DFT results

We ran RPBE ΔSCF on r²SCAN+rVV10 geometries on a surface Al atom (bonded to 6 Ni and 2 Al, and to 2 F of the adsorbate; 0.5 Å above the adsorbate-free surface's top heavy atom) beside reacted WF6 (split into F5W (on Al and Ni) and F (on Al)) on pristine NiAl (110) facet (θ = 1.08 nm⁻²) (remark: its lab check passed, but had no case like this; other products may be lower) and found that its ΔEB(Al 2p3/2) relative to the substrate line is 1.19 eV.

We ran r²SCAN ΔSCF on r²SCAN+rVV10 geometries on a surface Al atom (bonded to 4 O, and to O of the adsorbate; 3.2 Å below the adsorbate-free surface's top heavy atom; one of 2 alike) beside reacted MeCHO (bonded to the surface, from which H2O came loose) on OH-terminated amorphous Al2O3 (7.2 OH nm⁻²) (θ = 0.90 nm⁻²) (remark: one small patch, and a learned potential made the glass; the surface is metastable, as it has a lower form; other products may be lower) and found that its ΔEB(Al 2p3/2) relative to the substrate line is 0.52 eV, its Al 2p3/2 BE shift from the substrate line (initial-state part only) is 0.43 eV and its final-state (screening) contribution to the Al 2p3/2 binding energy shift from the substrate line is 0.09 eV.

When a surface Al atom (bonded to 6 Ru and Al, and to 2 F of the adsorbate; 0.2 Å above the adsorbate-free surface's top heavy atom) beside reacted WF6 (split into F4W (on Al and Ru) and 2 × F (on Al and Ru)) on pristine RuAl (110) facet (θ = 1.00 nm⁻²) is calculated with RPBE ΔSCF on r²SCAN+rVV10 geometries (remark: its lab check passed, but had no case like this; other products may be lower), the ΔEB(Al 2p3/2) relative to the substrate line is 1.30 eV.

When a surface Al atom (bonded to 3 N, and to Cl of the adsorbate; 1.8 Å below the adsorbate-free surface's top heavy atom) beside reacted SiCl4 (split into Cl3Si (on F) and Cl (on Al)) on AlN(0001) with 3/4 ML of F (1 ML = one per top-layer Al atom) (θ = 1.00 nm⁻²) is calculated with PBEsol ΔSCF on r²SCAN+rVV10 geometries (remark: its lab check passed, but had no case like this; the slab has an unscreened polarization field; the slab's own field lowers the top's lines by roughly 0.55 eV against the substrate's; other products may be lower), the ΔEB(Al 2p3/2) relative to the substrate line is 0.55 eV.

We ran PBEsol ΔSCF on r²SCAN+rVV10 geometries on an Al atom (bonded to 2 C and Cl, and to O of the surface) of intact adsorbed AlMe2Cl on α-cristobalite SiO2(101) surface with 2.4 OSi(CH3)3 and 2.4 OH groups per nm² (θ = 0.61 nm⁻²) (remark: not checked against measurements; one of several forms of this termination) and found that its Al 2p3/2 core-level shift with respect to Al bound to 2 C and Cl in gaseous dimethylaluminum chloride is -2.16 eV.